Computed values

| formula | space group | case | theory | remark | result |
|---|---|---|---|---|---|
| HfTa5W6 | C2/m | neutral Ta vacancy (site 1 of 3), 24-atom cell, from the pure elements | HSE06 | doubtful: it includes the strain energy of another functional's geometry | defect formation energy 5.7 eV |
| FePd9Ag2 | P4/mmm | neutral H interstitial, 24-atom cell | PBEsol | - | density of states within about 0.4 eV of the Fermi energy 0.903 states/eV per atom; degree of spin polarisation around EF -18.86 %; total spin moment ms of the cell 9.465 μB; largest on-site spin moment 3.305 μB |
| ordered Sn0.25Ge0.75 | R-3m | point defect Sn_Ge (q = 0) (site 3 of 3), cell size N_atoms = 32 | AM05 | - | density of states within about 0.4 eV of the Fermi energy 0.070 states/eV per atom |
| Mg2AgGa8 | P4/mmm | - | PBEsol | - | density of states within about 0.4 eV of the Fermi energy 0.369 states/eV per atom |
| MgCd2Hf3N6 | P31m | - | r2SCAN | - | calculated band gap 2.2 eV |
| CdI2-type silicon(IV) sulfide | - | point defect Mo_Si, 1-in-9 replacement | LDA | doubtful: it includes the strain energy of another functional's geometry | substitution energy 1.2 eV |
| AgCu2AlS4 | I-42m | point defect Cd_Al, 1-in-4 replacement | LDA | - | density of states within about 0.4 eV of the Fermi energy 0.638 states/eV per atom |
| TaNb14Sn | P4/mmm | neutral Nb vacancy (site 2 of 5), 32-atom cell | HSE06 | - | density of states within about 0.4 eV of the Fermi energy 0.834 states/eV per atom |
| Ca4Zn3Cu3Al2 | Pm | - | r2SCAN | - | theoretical density 4.399 g/cm^3; mean nearest-neighbor separation 2.807 Å; unit cell dimension a 5.488 Å; lattice parameter b 8.650 Å; c lattice constant 5.491 Å; conventional unit cell angle β 119.5 degrees |
| Zr2S | P63/mmc | Mo substituting for Zr, 1 in 16 | r2SCAN | - | density of states within about 0.4 eV of the Fermi energy 0.610 states/eV per atom |
| V4Cr3Ru | Pmmm | point defect O_i (q = 0), cell size N_atoms = 32 | LDA | - | density of states within about 0.4 eV of the Fermi energy 0.692 states/eV per atom |
| normal spinel magnesium aluminium oxide | - | point defect Mo_Mg, 1-in-8 replacement | r2SCAN | - | unit cell dimension a 8.129 Å |
| In4NP3 | Amm2 | point defect Ge_In (next to 4 P), 1-in-16 replacement | PET-OMat-S (machine-learned potential) | - | substitution energy -0.4 eV |
| Mn2FeCo | Pmm2 | - | LDA | - | density of states within about 0.4 eV of the Fermi energy 1.214 states/eV per atom |
| Ru2AgCu3 (010) surface | Amm2 | 6.3 Å thick film | HSE06 | - | calculated band gap 0.0 eV |
| Mg2NiO3 | P-3m1 | (11-20) surface, 4.5 Å film | PBEsol | - | CBM depth below vacuum 3.5 eV |